DFT results

We ran PET-MAD-S 1.6 (machine-learned potential) on HfTi3C2As2 [P3m1] and found that its E_f is -1.10 eV atom⁻¹. When VIr2 [I41/amd] is calculated with MACE-MPA-0 (machine-learned potential), the E_f is -0.48 eV atom⁻¹. When a sheet of Hf2PtS3Se3 [Cm] (1 layer) is calculated with MACE-MPA-0+D3(BJ) (machine-learned potential), the E_f is -0.95 eV atom⁻¹. When Cu2Ag7 [P-3m1, no. 164] is calculated with PBEsol, the E_f is 0.06 eV atom⁻¹. We ran HSE06 on CuPtCe2Mg4 [Amm2, no. 38] (remark: doubtful: it includes the strain energy of another functional's geometry) and found that its E_f is -0.61 eV atom⁻¹. When Al2ScLaO6 [Imm2, no. 44] is calculated with r²SCAN+rVV10 (remark: doubtful: it includes the strain energy of another functional's geometry), the E_f is -3.64 eV atom⁻¹. When BiHg2ZnI3 [Pm, no. 6] is calculated with vdW-DF3-opt1 (remark: doubtful: it includes the strain energy of another functional's geometry), the E_f is -0.36 eV atom⁻¹. We ran SevenNet-0+D3(BJ) (machine-learned potential) on As4O2Se3S [Cm] and found that its E_f is -0.41 eV atom⁻¹. When NbSeSI2 [P-1, no. 2] is calculated with SevenNet-l3i5 (machine-learned potential) (remark: doubtful: it includes the strain energy of another functional's geometry), the E_f is -0.67 eV atom⁻¹. When Al2Ga2NP3 [Cm, no. 8] is calculated with HSE06, the E_f is -0.59 eV atom⁻¹. When Ni5CuSe8 [F-43m, no. 216] is calculated with HSE06, the E_f is -0.31 eV atom⁻¹. We ran LDA on ordered ScSBr0.5I0.5 [Pmm2, no. 25] (remark: doubtful: it includes the strain energy of another functional's geometry) and found that its E_f is -1.97 eV atom⁻¹.